Within r2SCAN+rVV10, one Ti adatom on the Au(111) surface biaxially compressed by 1.5% is found to have a minimum adatom–Au distance at the TS of the lowest-barrier hop of 2.55 angstrom, a transition-state height above the clean surface's topmost atom, for the lowest-barrier hop of 1.92 angstrom, an atoms-in-molecules (AIM) charge at the saddle point of the minimum-barrier hop of 1.21 e and a magnitude of the adatom's Hirshfeld magnetic moment (spin only) at the easiest hop's transition state of 1.86 μ_B.